{"formula": "surface reaction Al(CH3)3* + ScI3* ⟶ Al(CH3)3I* + ScI2* on the Al/Sc-terminated Al3Sc(111) slab", "xc": "rev-vdW-DF2", "remark": "the saddle is only one stage's, and another may be higher; DFT didn't follow the whole path", "Sc-I distance in the transition state (breaking bond) [Å]": 3.80, "Al-I distance in the transition state (forming bond) [Å]": 2.90, "magnitude of the transition state's imaginary frequency (rigid slab) [cm-1]": 36, "net Bader charge on the adsorbate in the transition state [e]": -0.52, "zero-point correction to the forward barrier [eV]": 0.02}